wurtzite GaN (space group P63mc), B on Ga's site next to Mn on Ga's site, charge 0, spin 2, about C1 symmetry, nucleus: Ga with 4 N at 1.93 to 1.99 Å, 3.12 Å from the atom with the most spin by DD-PBE0 on HSE06 geometries → quadrupole coupling eQVzz/h of ⁶⁹Ga -7.14 MHz, net spin on the atom (in its Voronoi cell) 0.010 electrons
beta-gallium sesquioxide (space group #12), defect pair of S substituting for O and S substituting for O (S_O–S_O), charge +1, spin 1/2, on the O site with 3 Ga at a mean 1.91 Å and the O site with 3 Ga at a mean 1.91 Å, about Ci symmetry, nucleus: Ga with 5 O at 1.93 to 2.09 Å and 1 S at 2.36 Å, 2.36 Å from the atom with the most spin, mean of 2 alike by DD-PBE0 on HSE06 geometries (remark: this charge is never the stable one) → quadrupole coupling eQVzz/h of ⁶⁹Ga 6.95 MHz, net spin on the atom (in its Voronoi cell) 0.051 electrons